When niobium tin carbide MAX phase is calculated with HSE06 hybrid DFT (remark: not checked against measurements), the ballistic conductance per area (across the (0001) plane) is 0.456 ×10¹⁵ S/m², the ballistic conductance per area (across the (10-10) plane) is 0.705 ×10¹⁵ S/m², the ballistic conductance per area (across the (11-20) plane) is 0.692 ×10¹⁵ S/m², the ballistic conductance per area (across the (10-11) plane) is 0.698 ×10¹⁵ S/m² and the ballistic conductance per area (mean over all planes) is 0.635 ×10¹⁵ S/m².